Simulation summary

r2SCAN+rVV10 predicts that rhombohedral ordered Sr0.625Ca0.375Te in #166 (600 K) has a lattice thermal conductivity along the a axis within a single 100 nm grain of 2.2 W/(m·K), a b-axis κph within one 100 nm crystallite of 2.2 W/(m·K) and a κL along c in a single 100 nm grain of 2.3 W/(m·K). r2SCAN+rVV10 predicts that triclinic Cs2 Ge2 Hg3 S8 in #2 (300 K) has a lattice thermal conductivity along the a axis within a single 100 nm grain of 0.46 W/(m·K), a b-axis κph within one 100 nm crystallite of 0.37 W/(m·K) and a κL along c in a single 100 nm grain of 0.34 W/(m·K). r2SCAN gives Gd3YO6 in R-3 (at 300 K) a lattice thermal conductivity along the a axis within a single 100 nm grain of 5.1 W/(m·K), a b-axis κph within one 100 nm crystallite of 5.1 W/(m·K) and a κL along c in a single 100 nm grain of 4.7 W/(m·K). r2SCAN+U gives perovskite NaCoF3 (300 K) a lattice thermal conductivity along the a axis within a single 100 nm grain of 2.2 W/(m·K), a b-axis κph within one 100 nm crystallite of 2.4 W/(m·K) and a κL along c in a single 100 nm grain of 2.3 W/(m·K). r2SCAN predicts that monoclinic Be2 O10 P3 Rb1 in #15 (300 K) has a lattice thermal conductivity along the a axis within a single 100 nm grain of 2.9 W/(m·K), a b-axis κph within one 100 nm crystallite of 1.9 W/(m·K) and a κL along c in a single 100 nm grain of 1.6 W/(m·K). r2SCAN gives trigonal B1 Br1 O3 Pb2 in #150 (300 K) a lattice thermal conductivity along the a axis within a single 100 nm grain of 0.97 W/(m·K), a b-axis κph within one 100 nm crystallite of 0.97 W/(m·K) and a κL along c in a single 100 nm grain of 0.50 W/(m·K). r2SCAN+rVV10 gives monoclinic Ag1 Au1 Ba1 Ge1 S4 in #5 (300 K) a lattice thermal conductivity along the a axis within a single 100 nm grain of 0.78 W/(m·K), a b-axis κph within one 100 nm crystallite of 0.60 W/(m·K) and a κL along c in a single 100 nm grain of 1.0 W/(m·K). r2SCAN predicts that hexagonal Ge3 Hf5 in #193 (600 K) (remark: metallic, and in good metals electrons carry most of the heat; by r2SCAN, their part is 20 W/(m K) at 300 K; the lattice part leaves out scattering by electrons, so may be too high) has a lattice thermal conductivity along the a axis within a single 100 nm grain of 2.3 W/(m·K), a b-axis κph within one 100 nm crystallite of 2.3 W/(m·K) and a κL along c in a single 100 nm grain of 4.2 W/(m·K).